When the (Ge_Al + Ge_Al) complex in α-alumina (charge +1, spin 1/2, about C3 symmetry, nucleus: O with 2 Al at 1.85 to 1.88 Å and 1 Ge at 1.93 Å, 2.25 Å from the atom with the most spin, mean of 3 alike) is calculated with HSE06 (remark: this charge is never the stable one), the isotropic ¹⁷O hyperfine coupling a is -57.9 MHz, the axial ¹⁷O hyperfine coupling b (A∥ = a + 2b) is -11.1 MHz, the net spin on the atom (in its Voronoi cell) is 0.070 electrons, the net s spin on the atom (in its PAW sphere) is 0.007 electrons and the net p spin on the atom (in its PAW sphere) is 0.051 electrons.

We ran HSE06 on Ba on Hf's site next to W on Hf's site in monoclinic HfO2 in P21/c (charge -1, spin 1/2, about C1 symmetry, nucleus: O with 1 W at 2.11 Å and 3 Hf at 2.20 to 2.30 Å, 2.11 Å from the atom with the most spin) and found that its isotropic ¹⁷O hyperfine coupling a is -3.75 MHz, its axial ¹⁷O hyperfine coupling b (A∥ = a + 2b) is -5.89 MHz, its net spin on the atom (in its Voronoi cell) is 0.046 electrons and its net p spin on the atom (in its PAW sphere) is 0.016 electrons.

When the Tc_Zr defect in monoclinic zirconia in P2₁/c, No. 14 (charge -1, spin 1, about C1 symmetry, nucleus: O with 3 Zr at 2.09 to 2.16 Å, 2.71 Å from the atom with the most spin) is calculated with r²SCAN on HSE06 geometries (remark: in a test radical the isotropic part was over 25% off the all-electron value), the isotropic ¹⁷O hyperfine coupling a is -14.6 MHz and the axial ¹⁷O hyperfine coupling b (A∥ = a + 2b) is -2.81 MHz.